Simulation summary

* Pt<sub>2</sub>VS<sub>3</sub>Se<sub>3</sub> (Cm): r2SCAN+D3(BJ) magnetic moment 0.11 Bohr magnetons per atom
* Au<sub>2</sub>Nb (P6/mmm), substitutional Mn on the Au site, 1 out of 18: PET-OMat-S (machine-learned potential) substitutional energy 0.53 eV
* AlB2-type zirconium diboride, substitutional Al on the B site, 1 out of 16: r2SCAN meta-GGA a 3.228 Å, lattice parameter c 3.577 Å, average nearest-neighbor distance at the 3-coordinate dopant site 2.016 Å, volume change per atom 4.623 %
* LaMnIn5 (P4/mmm), Cd substituting for In (12-fold site), 1 in 20: r2SCAN meta-GGA (remark: doubtful) substitutional energy 0.18 eV
* Rh<sub>3</sub>Sr<sub>2</sub>Sb<sub>4</sub>(001) (Fmmm), 13.3 Å thin film: MACE-MPA-0 (machine-learned potential) surface energy γ 0.19 J m⁻²
* ordered Ba<sub>0.5</sub>Sr<sub>0.5</sub>HfO<sub>3</sub> (Pm): SCAN (remark: doubtful) hole effective mass (harmonic mean over directions) 2.648 m_e
* ZrMnLi<sub>2</sub>Se<sub>4</sub> (P2/m), neutral vacancy on the Zr sublattice, 32-atom host supercell: r2SCAN meta-GGA (remark: not the ground state) mean radial displacement of the defect's first coordination shell (positive outward) 0.109 Å, largest displacement of a host atom 0.273 Å
* MgI<sub>2</sub> (magnesium iodide) (P3m1), two-dimensional crystal, 2L: optB86b-vdW VBM depth below vacuum 6.54 eV
* ordered Sn<sub>0.625</sub>Ge<sub>0.375</sub>O (Pmm2): rev-vdW-DF2 cell volume per atom 16.6 Å³/atom
* MnCr2WO8 (Cmmm): r2SCAN meta-GGA magnetic moment 0.75 Bohr magnetons per atom
* Cu<sub>5</sub>NiPt<sub>2</sub>(11-20) (R3m), 3.9 Å thin film: optB88-vdW (remark: doubtful: it includes the strain energy of another functional's geometry) surface energy γ 2.16 J m⁻²
* Al<sub>5</sub>Cu<sub>2</sub>Ni<sub>3</sub>(100) (Cmmm), 8.1 Å thin film: GGA-PBEsol surface energy γ 1.55 J m⁻²